According to HSE06, B6 C1 Li1 in #38 has a computed E_gap of 2.1 eV.
At the r²SCAN+rVV10 level, the point defect v_Zn⁰ in Ag1 Al1 Te4 Zn2 in #121 (in the zinc-rich limit) shows an E_f of 2.3 eV.
At the r2SCAN level, the Mn1 Pt6 Zn5(010) surface in #65 shows a surface energy of 1.8 J/m2.
At the derived from HSE06, and from the study of self-trapping (r²SCAN, with the carrier's self-interaction removed), with any spin-orbit correction level, Pb6GeO8 in P63mc shows a computed bandgap with any SOC correction, minus the depth of the hole polaron level of 2.32 eV.
According to r2SCAN, double perovskite Sr2ErTaO6 has a shear modulus μ of 84 GPa and a Young modulus of 214 GPa.
According to r2SCAN, the In1 Ni2 Pr2(201) surface in #127 has a r²SCAN adsorption energy of O of -1.67 eV, a r²SCAN adsorption energy of C of 1.91 eV and a r²SCAN adsorption energy difference ΔE_C* − ΔE_O* of 3.58 eV.
According to r2SCAN, the Co1 Ga1 Mn1(110) surface in #107 has a WF of 4.6 eV.
At the HSE06 level, La1 O4 Sc1 Sr1 in #36 shows a volume of 15 Å3/atom.
According to r2SCAN, Al3 Fe4 Ga1 in #47 has a formation energy of the most stable exchange antisite pair of 0.01 eV.
At the r2SCAN level, ZrRu2 in P63/mmc shows a net magnetic moment μ of 0.0 μB/atom.
At the r2SCAN level, the point defect B_i in Ir1 Zn15 in #187 shows a binding energy E_b of one inserted B atom of -1.97 eV, a lattice volume expansion due to a single boron interstitial of 13.7 Å^3 and a ΔM_tot of the cell on adding one B atom of 0.00 μB.
According to DD-r²SCANH, MgCrO4 (magnesium chromate) in #12 has a smallest vertical gap relative to the band gap E_g, both from DD-r2SCANH of 0.00 eV.
According to r2SCAN, CaCu2Al in P63/mmc has a shear modulus μ of 34 GPa and a Young modulus of 87 GPa.
According to r2SCAN, the (101) surface plane of BaS3 (barium trisulfide) in #113 has an IP of 4.6 eV.
According to r2SCAN, In1 Pd1 Zn1 in #62 has a volume of 17 Å3/atom.
At the a fit to the RPA's screening (on r²SCAN's bands) level, SiO2 in I-42d shows an inverse screening length of 1.34 Å⁻¹.
At the r2SCAN level, the point defect Si_i in scheelite-type yttrium orthovanadate shows a lattice volume expansion due to a single silicon interstitial of 8.7 Å^3 and a ΔM_tot of the cell on adding one Si atom of 2 μB.
At the r2SCAN level, Sr3Al2O6 in C2/c shows a clamped-ion permittivity ε_∞ computed with the r2SCAN functional of 3.16.
According to HSE06, Ag1 Ga1 Mg1 Te3 in #8 has a volume of 32 Å3/atom.
At the PBEsol level, Te1 Zr3 in #82 shows a B_0 of 116 GPa.
At the HSE06 level, Bi2 O5 Ti1 in #36 shows a computed minimum direct band gap of 4.12 eV.
According to r2SCAN, Dy2Rh6B in Fm-3m has a volume of 15 Å3/atom.
According to r2SCAN, Ba1 Ga1 N1 in #12 has a shear modulus μ of 29 GPa and a Young modulus of 73 GPa.
According to HSE06 with spin-orbit coupling, Bi1 Sb3 in #166 has a computed E_gap of 0.0 eV.
According to r2SCAN, La3 Ru2 Sn3 in #12 has a volume of 26 Å3/atom.
At the HSE06+D3 level, Pb3 Sn1 Te4 in #166 shows a computed minimum direct band gap of 0.76 eV, a computed band gap including spin-orbit coupling of 0.00 eV, a mass per unit volume of 8.09 g/cm3 and a decomposition energy (negative if stable) of 6 meV/atom.
According to r²SCAN+U, O7 Si2 V2 in #2 has a formation enthalpy of -2.8 eV/atom.
According to an optimally tuned hybrid with spin-orbit coupling, orthorhombic lithium thiogallate has a computed E_gap of 5.1 eV. When it is measured, the band gap is 4.15 eV.
According to r2SCAN, Ge1 Ni1 Si1 in #216 has a volume of 14 Å3/atom.
According to r²SCAN+rVV10, Y2GaSe in P63/mmc has a B_0 of 71 GPa.
At the r²SCAN+U level, Fe2 O9 P2 Sr1 in #62 shows a computed minimum direct band gap of 2.39 eV and a computed band gap including spin-orbit coupling of 2.36 eV.
At the r2SCAN level, Ta3Mo2 in R-3m shows a formation enthalpy of -0.2 eV/atom.